DFT results

cubic MnPb₂TeO₆ (Fm3̄m), at the lattice parameters of Ba₂MnTeO₆
functional: PET-OMat-S (machine-learned potential)
lowest optical phonon frequency at Γ (imaginary shown as negative): -138.3 cm-1